Calculations on randomly placed Hf atoms on Mo sites in Mo (Im-3m) (3.0 per 100 lattice sites) with GGA-PBEsol yield a shortest Hf–Hf distance of 2.81 Å, a smallest separation between any hafnium atom and its nearest molybdenum neighbour of 2.71 Å and a shortest Mo–Mo distance of 2.61 Å.

Calculations on interstitial Pt in amorphous Mo<sub>2</sub>C (relaxed from the largest voids, mean over sites) with RPBE on r2SCAN geometries (remark: the same calculation in r2SCAN missed its lab check; a learned potential made the glass; other atoms move most in some hops; single hops understate the barrier to diffusion) yield a minimum single-hop barrier of 1.87 eV and a dissolution energy at the saddle point of the lowest-barrier hop, relative to bulk Pt of 2.61 eV.

With DD-RSH-CAM, we obtain for substitutional cerium in Ge a nearest-neighbour distance d<sub>NN</sub> of Ce (neighbour: Ge), charge +1 of 2.80 Å, a distance of the Ce atom from the lattice site, charge +1 of 1.30 Å, a nearest-neighbour distance d<sub>NN</sub> of Ce (neighbour: Ge), charge 0 of 2.82 Å, a distance of the Ce atom from the lattice site, charge 0 of 1.29 Å, a nearest-neighbour distance d<sub>NN</sub> of Ce (neighbour: Ge), charge -1 of 2.81 Å and a distance of the Ce atom from the lattice site, charge -1 of 1.26 Å.

Calculations on the reaction SiH3CH3* → SiH2CH3* + H* on Si-terminated tetragonal MoSi2(112) precovered with 5.6 I per nm² (1.24 nm² cell) with harmonic transition-state theory on rev-vdW-DF2 (remark: this method missed its lab check on clean surfaces' barriers; the surface itself rearranges; the barrier may be far too high, as the path may not begin at the reactant's lowest pose; the layer rearranges into a higher form than its reference, and a lower one may exist; the search may have missed a lower arrangement of the layer) yield a log10 k<sub>f</sub>(200 °C) in s⁻¹ of 1.7, a log10 k<sub>f</sub>(300 °C) in s⁻¹ of 3.6 and a log10 k<sub>f</sub>(400 °C) in s⁻¹ of 4.9.

With harmonic transition-state theory on r2SCAN+rVV10//rev-vdW-DF2, we obtain for the dissociation of adsorbed HCOO into adsorbed HCO and O on Ir(100) (remark: the same calculation in rev-vdW-DF2 missed its lab check on barriers) a log10 k<sub>f</sub>(200 °C) in s⁻¹ of 5.0, a log10 k<sub>f</sub>(300 °C) in s⁻¹ of 6.3, a log10 k<sub>f</sub>(400 °C) in s⁻¹ of 7.2 and a 300 °C reverse rate constant per site at unit coverages, log10(k/s⁻¹) of 6.5.

Calculations on the protonolysis reaction SiF<sub>3</sub>OH(g) + H<sub>2</sub>O(g) → SiF<sub>2</sub>(OH)<sub>2</sub>(g) + HF(g) with PW6B95-D3(BJ)//ωB97X-D3(BJ) yield a ΔH of reaction at 298 K of 33.6 kJ/mol.

With r²SCAN, we obtain for a (210)-oriented surface of CoSi<sub>2</sub> (Fm-3m) (fluorite-type structure, 15.4 Å slab, relaxed in the 1×1 cell, cut between atomic planes 0.59 Å apart, with Co outermost on one side and Si on the other, on the side cut with Co outermost, for the outermost Si atom) (remark: r2SCAN probably overstates the clean faces' magnetism) a z − z<sub>bulk</sub> (z along the outward surface normal) of 0.10 Å, an in-plane displacement from the bulk position of 0.28 Å, a Bader effective charge Q of 0.37 e and a d<sub>min</sub>(Si-Co) of 2.176 Å.

With r2SCAN on HSE06 geometries, we obtain for the complex formed by a substitutional Sc impurity at the Si site and an O interstitial defect (Sc<sub>Si</sub>–O<sub>i</sub>) in 4H-SiC (P6<sub>3</sub>mc) (4H polytype, charge +1, spin 1, on the quasi-cubic site of Si, about C1 symmetry, nucleus: Si with 4 C at 1.83 to 1.88 Å, 1.83 Å from the atom with the most spin, mean of 2 alike) (remark: the ground state is unsure; the isotropic part lacks core polarization) a Fermi-contact hyperfine coupling a for silicon-29 of 13.1 MHz and an anisotropic ²⁹Si hyperfine constant b (A∥ = a + 2b) of -0.32 MHz.